Simulation summary

| formula | functional | remark | bond dissociation energy at 0 K [eV] |
|---|---|---|---|
| the gas-phase dissociation CHF2Cl → CF2Cl + H | CCSD(T)//ωB97X-D3(BJ) | not checked against measurements | 4.33 |
| gas-phase dissociation CoCp(CO)2 → Co(CO)2 + Cp | CCSD(T)//ωB97X-D3(BJ) | not checked against measurements; some of this molecule's thresholds have a large triples correction | 4.17 |
| gas-phase dissociation HfCp(NH2)3 → Hf(NH2)3 + Cp | r2SCAN-D4//ωB97X-D3(BJ) | not checked against measurements | 4.11 |
| gas-phase dissociation GaMe2(OPh) → GaMe2 + OPh | B2GP-PLYP-D3(BJ)//ωB97X-D3(BJ) | not checked against measurements; spin-contaminated | 3.73 |
| gas-phase dissociation AsEt3 → AsEt2 + C2H5 | r2SCAN-D4//ωB97X-D3(BJ) | not checked against measurements | 2.38 |
| cleavage of the SiH<sub>2</sub>I–Br bond in gas-phase SiH<sub>2</sub>BrI | CCSD(T)//ωB97X-D3(BJ) | not checked against measurements | 3.82 |
| cleavage of the IrO<sub>2</sub>Cl–Cl bond in gas-phase IrO<sub>2</sub>Cl<sub>2</sub> | r2SCAN-D4//ωB97X-D3(BJ) | not checked against measurements | 1.70 |
| gas-phase dissociation CuCp(PH3) → CuCp + PH3 | PBE0-D3(BJ)//ωB97X-D3(BJ) | not checked against measurements | 1.83 |